PtAu4 in I4/m, neutral Au-on-Pt antisite, 30-atom cell, Pt-rich | HSE06 (remark: doubtful: it includes the strain energy of another functional's geometry) | defect formation enthalpy ΔH_f -0.08 eV
Ca2La4As3N2 in I4/mmm, tetragonal, neutral vacant lanthanum site, 33-atom cell, from the pure elements | r2SCAN | defect formation enthalpy ΔH_f 1.94 eV
HfIrIn in P-62m, hexagonal, neutral vacant hafnium site, 27-atom cell, from the pure elements | PBEsol | defect formation enthalpy ΔH_f 3.30 eV
YTlSeTe in R3m, neutral Se interstitial, 28-atom cell, from the pure elements | r2SCAN | defect formation enthalpy ΔH_f 0.69 eV